Computed values

[r2SCAN] Mg3ZrCu4(10-10) surface (R-3m), slab thickness = 6.4 Å: work function = 3.59 eV
[HSE06] Mg4LaY (F-43m), point defect Li_Mg, site fraction 1/32: substitution energy = 0.24 eV
[PBEsol] Ti5NbCo4(110) surface (P4/mmm), slab thickness = 8.3 Å: density of states within about 0.2 eV of the Fermi level = 0.923 states/eV per atom, spin polarisation near the Fermi level = 6.12 %, largest spin moment on one atom = 0.309 μB
[HSE06] chalcopyrite AgGaSe2, point defect Rh_Ga, site fraction 1/10: calculated widest gap near the Fermi level = 0.442 eV, calculated gap between filled and empty levels = 0.111 eV [experiment: undoped AgGaSe2 (I-42d): band gap = 1.83 eV]
[r2SCAN] Nb2Mn3Pt (R-3m), point defect Au_Pt, site fraction 1/4: density of states within about 0.4 eV of the Fermi level = 0.967 states/eV per atom
[HSE06] AgZn2GaS4, slab model of the (100) surface, ~11 Å thick ({110} of the parent tetragonal lattice), outermost S replaced by O: calculated smallest direct gap = 3.066 eV
[HSE06] SrAu2AgAl2(11-20) surface (P-3m1), slab thickness = 8.8 Å: calculated band gap = 0.00 eV
[HSE06] Ti2C (I41/amd), point defect Sn_Ti, site fraction 1/16 (remark: doubtful: it includes the strain energy of another functional's geometry): substitution energy = 2.79 eV
[PBEsol] YScAgCu (P4mm), neutral Ag-on-Y antisite, 32-atom cell, from the pure elements: formation energy = 0.63 eV
[PBEsol] SrMnSb2(101) surface (P4/nmm), slab thickness = 4.1 Å (remark: not the ground state): mean distance to the nearest neighbour = 2.832 Å, distance between the film's outermost nuclei = 3.450 Å, shortest distance between two atoms = 2.571 Å
[PBEsol] ZrNbAlC (P-6m2), point defect V_C[0], 32 atoms per supercell, pure elements as reference: formation energy = 3.23 eV
[PBEsol] VCo8(110) surface (I4/mmm), slab thickness = 5.2 Å (remark: doubtful): work function = 4.81 eV
[PBEsol] Pd2Cu (I4/mmm): formation energy = -0.07 eV/atom
[LDA] ZrTi2InB (P2/m): density of states within about 0.4 eV of the Fermi level = 0.715 states/eV per atom
[r2SCAN] Ti2NbPd8 (C2/m): shortest distance between two atoms = 2.596 Å
[r2SCAN] Sr3Mg4Au4 (Immm), point defect Pt_Au (9-fold site), site fraction 1/12: lattice constant a = 4.334 Å, lattice constant b = 8.253 Å, lattice constant c = 15.29 Å, mean distance from the doped site to its 9 nearest neighbours = 2.932 Å, change in volume per atom = -0.684 %
[HISS] CaPtP (Pmc21), (110) surface, 7.7 Å film: ionization potential = 3.60 eV
[r2SCAN] NiV2F12 (P-1): calculated widest gap near the Fermi level = 1.438 eV, calculated gap between filled and empty levels = 1.438 eV
[PBEsol] BaNiO3 (P63mc), point defect P_Ni, 16.7% P-doped: lattice constant a = 5.582 Å, lattice constant c = 4.780 Å, mean distance from the doped site to its 6 nearest neighbours = 1.719 Å, change in volume per atom = -0.419 %
[PBEsol] CsRbTe3 (Cc): lattice constant a = 8.389 Å, lattice constant b = 11.78 Å, lattice constant c = 8.256 Å
[HSE06] PtSnNb2S8, point defect Pt_Nb[0] (site 2 of 2) in a sheet, 36-atom supercell: density of states within about 0.4 eV of the Fermi level = 0.140 states/eV per atom
[r2SCAN] CoAgAl2(100) surface (I-4m2), slab thickness = 11.0 Å: density of states within about 0.2 eV of the Fermi level = 0.345 states/eV per atom
[SevenNet-0 (machine-learned potential)] Y2Ta2C3 (C2/m): shear modulus (Hill average) = 58.18 GPa, Young's modulus (Hill average) = 152.3 GPa, Poisson's ratio (Hill average) = 0.309, longitudinal speed of sound in a polycrystal = 4.950 km/s, transverse speed of sound in a polycrystal = 2.602 km/s, elastic Debye temperature = 344.5 K
[HISS] Cs2PbSbH(010) surface (P21/m), slab thickness = 13.9 Å: calculated smallest direct gap = 0.222 eV